With DFT (r2SCAN), we obtain for HfCo4Ga3 (P4/mmm) a K$_0$ of 168 GPa.
Calculations on NiPdZn$_2$ (P4/mmm, no. 123) with DFT (r2SCAN) yield a K$_0$ of 164 GPa.